Computed values

Task: estimate the PET-OMat-S (machine-learned potential) result for Al5P2As2N (R3m).
Answer: Voigt–Reuss–Hill shear modulus 31.46 GPa, VRH-averaged elastic modulus E 83.66 GPa, elastic stiffness constant C11 115.8 GPa, elastic stiffness constant C12 74.64 GPa, elastic stiffness constant C13 44.49 GPa and elastic stiffness constant C33 181.5 GPa

Task: estimate the DFT (PBEsol) result for Ba3CdMg2O6 (C2).
Answer: Voigt–Reuss–Hill shear modulus 32.43 GPa, VRH-averaged elastic modulus E 85.84 GPa, maximum zone-centre phonon frequency ω_max of the modelled cell 613.8 cm^-1, ΔE_mix vs. P3121 BaMgO2 and P3121 BaCdO2 0.349 meV/atom, isotropic Poisson ratio (VRH) 0.324 and longitudinal wave velocity of the polycrystalline aggregate 4.838 km s⁻¹

Q: What does DFT (LDA) give for Cl2CsIn (R-3m)?
A: The Voigt–Reuss–Hill shear modulus is 7.66 GPa, the VRH-averaged elastic modulus E is 20.71 GPa, the elastic stiffness constant C11 is 35.80 GPa, the elastic stiffness constant C12 is 17.29 GPa and the elastic stiffness constant C13 is 21.07 GPa.

Task: estimate the MACE-MPA-0 (machine-learned potential) result for BiPTl2 (I-42d).
Answer: Voigt–Reuss–Hill shear modulus 8.03 GPa, VRH-averaged elastic modulus E 22.40 GPa, elastic stiffness constant C11 45.93 GPa, elastic stiffness constant C12 32.45 GPa, elastic stiffness constant C13 30.36 GPa and elastic stiffness constant C33 40.25 GPa

Task: estimate the DFT (PBEsol) result for Mg3NF3 (Pm-3m).
Answer: Voigt–Reuss–Hill shear modulus 87.03 GPa, VRH-averaged elastic modulus E 208.7 GPa, elastic stiffness constant C11 227.3 GPa, elastic stiffness constant C12 59.51 GPa and elastic stiffness constant C44 89.19 GPa

Q: What does PET-OMat-S (machine-learned potential) give for SrCa2Au (P4mm)?
A: The Voigt–Reuss–Hill shear modulus is 11.12 GPa, the VRH-averaged elastic modulus E is 28.42 GPa, the elastic stiffness constant C11 is 41.95 GPa, the elastic stiffness constant C12 is 9.33 GPa, the elastic stiffness constant C13 is 15.19 GPa and the elastic stiffness constant C33 is 29.73 GPa.

Q: What does SevenNet-l3i5 (machine-learned potential) give for Ag4Au3PdSc4 (Imm2)?
A: The Voigt–Reuss–Hill shear modulus is 28.37 GPa, the VRH-averaged elastic modulus E is 77.93 GPa, the maximum zone-centre phonon frequency ω_max of the modelled cell is 208.9 cm^-1, the ΔE_mix vs. I4mm ScAuAg and I4mm ScPdAg is 0.583 meV/atom, the isotropic Poisson ratio (VRH) is 0.373 and the longitudinal wave velocity of the polycrystalline aggregate is 3.807 km s⁻¹.

Q: What does PET-OMat-S (machine-learned potential) give for Al2Co (P4/mmm)?
A: The Voigt–Reuss–Hill shear modulus is 77.66 GPa, the VRH-averaged elastic modulus E is 191.6 GPa, the maximum zone-centre phonon frequency ω_max of the modelled cell is 406.5 cm^-1, the isotropic Poisson ratio (VRH) is 0.234, the longitudinal wave velocity of the polycrystalline aggregate is 7.308 km s⁻¹ and the isotropic aggregate V_S is 4.308 km s⁻¹.

Task: estimate the PET-OMAD-S (machine-learned potential) result for Cd3N4W (I-42m).
Answer: Voigt–Reuss–Hill shear modulus 39.05 GPa, VRH-averaged elastic modulus E 106.2 GPa, elastic stiffness constant C11 165.5 GPa, elastic stiffness constant C12 106.5 GPa, elastic stiffness constant C13 106.8 GPa and elastic stiffness constant C33 165.0 GPa

Task: estimate the PET-OMat-S (machine-learned potential) result for AuCoNi (I4mm).
Answer: Voigt–Reuss–Hill shear modulus 59.86 GPa, VRH-averaged elastic modulus E 160.3 GPa, elastic stiffness constant C11 261.0 GPa, elastic stiffness constant C12 113.1 GPa, elastic stiffness constant C13 139.8 GPa and elastic stiffness constant C33 194.3 GPa

Q: What does DFT (PBEsol) give for AlIrMnTa (F-43m)?
A: The Voigt–Reuss–Hill shear modulus is 130.5 GPa, the VRH-averaged elastic modulus E is 334.3 GPa, the elastic stiffness constant C11 is 422.9 GPa, the elastic stiffness constant C12 is 170.6 GPa, the elastic stiffness constant C44 is 133.4 GPa and the isotropic Poisson ratio (VRH) is 0.281.

Task: estimate the PET-OMat-S (machine-learned potential) result for AsPTaV (Imm2).
Answer: Voigt–Reuss–Hill shear modulus 95.19 GPa, VRH-averaged elastic modulus E 241.2 GPa, isotropic Poisson ratio (VRH) 0.267, longitudinal wave velocity of the polycrystalline aggregate 5.765 km s⁻¹, isotropic aggregate V_S 3.252 km s⁻¹ and Debye temperature from elastic constants 431.2 K

Q: What does PET-OMat-S (machine-learned potential) give for CGeTa2 (R3m)?
A: The Voigt–Reuss–Hill shear modulus is 114.8 GPa, the VRH-averaged elastic modulus E is 291.8 GPa, the elastic stiffness constant C11 is 330.5 GPa, the elastic stiffness constant C12 is 140.9 GPa, the elastic stiffness constant C13 is 147.7 GPa and the elastic stiffness constant C33 is 375.5 GPa.

Q: What does DFT (LDA) give for SrMgIn2 (Fm-3m)?
A: The Voigt–Reuss–Hill shear modulus is 14.88 GPa, the VRH-averaged elastic modulus E is 39.84 GPa, the elastic stiffness constant C11 is 59.76 GPa, the elastic stiffness constant C12 is 31.79 GPa, the elastic stiffness constant C44 is 15.51 GPa and the isotropic Poisson ratio (VRH) is 0.339.

Q: What does DFT (r2SCAN) give for ordered Sn0.25Si0.75 (Fmm2)?
A: The Voigt–Reuss–Hill shear modulus is 40.76 GPa, the VRH-averaged elastic modulus E is 102.8 GPa, the isotropic Poisson ratio (VRH) is 0.261, the H_V (empirical estimate) is 6.154 GPa and the longitudinal wave velocity of the polycrystalline aggregate is 6.076 km s⁻¹.

Q: What does PET-OMat-S (machine-learned potential) give for AgPbInS3 (Cm)?
A: The Voigt–Reuss–Hill shear modulus is 7.24 GPa, the VRH-averaged elastic modulus E is 20.43 GPa, the isotropic Poisson ratio (VRH) is 0.410, the longitudinal wave velocity of the polycrystalline aggregate is 3.022 km s⁻¹, the isotropic aggregate V_S is 1.181 km s⁻¹ and the Debye temperature from elastic constants is 131.2 K.